## Ti5Te (Cmmm, no. 65), at a pressure of 4 GPa
DFT (PBEsol) results
remark: doubtful
unit cell dimension a: 3.981 angstrom
unit-cell edge length b: 12.87 angstrom
lattice parameter c: 3.881 angstrom
shortest Ti–neighbor distance in the first coordination shell: 2.780 angstrom
maximum distance from Ti to its first-shell neighbors: 2.973 angstrom

## NbIrCo2 (P4/mmm, no. 123), (110) biaxial strain, ε = +1.6%
DFT (r2SCAN) results
unit cell dimension a: 3.742 angstrom
lattice parameter c: 3.755 angstrom
ρ: 12.73 g/cm^3
mean NN distance: 2.613 angstrom
shortest Ir–neighbor distance in the first coordination shell: 2.613 angstrom
maximum distance from Ir to its first-shell neighbors: 2.678 angstrom

## CdMg3ZnS2Te3 (Cm, no. 8), (001) biaxial strain, ε = -0.8%
DFT (r2SCAN) results
unit cell dimension a: 14.26 angstrom
unit-cell edge length b: 4.279 angstrom
lattice parameter c: 10.60 angstrom
ρ: 4.112 g/cm^3
mean NN distance: 2.524 angstrom
shortest Te–neighbor distance in the first coordination shell: 2.648 angstrom

## Cu2ZnSiSSe3 (Cm, no. 8), (001) biaxial strain, ε = -0.8%
hybrid DFT (HSE06) results
unit cell dimension a: 7.638 angstrom
unit-cell edge length b: 7.705 angstrom
lattice parameter c: 6.735 angstrom
ρ: 4.956 g/cm^3
mean NN distance: 2.269 angstrom
shortest Se–neighbor distance in the first coordination shell: 2.288 angstrom

## SnGe5Se5Te (P3m1, no. 156), at a pressure of 1 GPa
hybrid DFT (HSE06) results
unit cell dimension a: 4.000 angstrom
lattice parameter c: 20.81 angstrom
ρ: 5.784 g/cm^3
mean NN distance: 2.701 angstrom
shortest Se–neighbor distance in the first coordination shell: 2.655 angstrom
maximum distance from Se to its first-shell neighbors: 3.060 angstrom

## Hf2Si (I4/mcm, no. 140), (001) biaxial strain, ε = +2.4%
DFT (r2SCAN) results
unit cell dimension a: 6.717 angstrom
lattice parameter c: 5.108 angstrom
ρ: 11.10 g/cm^3
mean NN distance: 2.744 angstrom
shortest Hf–neighbor distance in the first coordination shell: 2.840 angstrom
maximum distance from Hf to its first-shell neighbors: 3.587 angstrom
experiment: unstrained Hf2Si (C16, I4/mcm): density = 11.7 g/cm³ (X-ray density); unstrained Hf2Si (tetragonal, I4/mcm): a = 6.48, c = 5.21 Å

## delafossite AgAlO2 (R-3m, no. 166)
DFT (r2SCAN) results
unit cell dimension a: 2.880 angstrom
lattice parameter c: 18.39 angstrom
ρ: 6.293 g/cm^3
mean NN distance: 1.966 angstrom
shortest Ag–neighbor distance in the first coordination shell: 2.110 angstrom
maximum distance from Ag to its first-shell neighbors: 2.110 angstrom
experiment: a = 2.89, c = 18.27 Å

## Rh3Pd3Zn3InGa2 (Cmm2, no. 35), at a pressure of 2 GPa
DFT (r2SCAN) results
unit cell dimension a: 4.356 angstrom
unit-cell edge length b: 13.07 angstrom
lattice parameter c: 5.952 angstrom
ρ: 10.57 g/cm^3
mean NN distance: 2.586 angstrom
shortest Ga–neighbor distance in the first coordination shell: 2.549 angstrom